Calculated properties

We ran DFT (r2SCAN) on tetragonal MgTi2NiPt2Zn2 in P-4m2 and found that its nearest-neighbour Ti–Ni distance is 2.60 angstrom, its nearest-neighbour Ti–Pt distance is 2.60 angstrom, its nearest-neighbour Ni–Zn distance is 2.64 angstrom, its nearest-neighbour Pt–Zn distance is 2.64 angstrom and its nearest-neighbour Mg–Zn distance is 2.69 angstrom.